Computed values

| Formula | Method | ΔE (vs. Immm phase) [meV per atom] |
|---|---|---|
| ZrSi2-type titanium digermanide | PBE | -138.2 |